Simulation summary

Crystal & Symmetry & Method & Result \\
\hline
LiNi2H3P4O14 & Cc & r2SCAN+U, with HSE06's ε∞ & highest vibration at Γ, with the longitudinal shift 3107 cm⁻¹ \\
HfTiN2 & P4/mmm & the Boltzmann equation for a metal (r2SCAN, scaled by Ziman's formula, with PBEsol's spin-orbit correction) & phonon-limited resistivity at 77 K by Ziman's formula in r2SCAN, with any correction for spin-orbit coupling 3.08 μΩ cm \\
ScB3O6 & C2 & HSE06 & formation energy -2.82 eV per atom \\
Si2BP & I-42d & r²SCAN & volume 15.2 Å³ per atom \\